Computed values

Task: estimate the r²SCAN+rVV10 result for tetragonal (P42/nmc) Hf0.5Zr0.5O2 with uncompensated vacancies on 1.56% of the O sites (clamped to the polar phase's (001) plane at 0% biaxial strain, in its own lowest orientation, one quasi-random Hf16Zr16O63 cell).
Answer: mean BEC of Hf 5.34 e, mean BEC of Zr 5.26 e and mean BEC of O -2.69 e

Q: What does r²SCAN+rVV10 give for the P42/nmc tetragonal modification of HfO$_{2}$ (epitaxial constraint: polar phase (001), biaxial strain -1%, orientation chosen by lowest energy for this phase)?
A: The mean BEC of Hf is 5.28 e and the mean BEC of O is -2.64 e.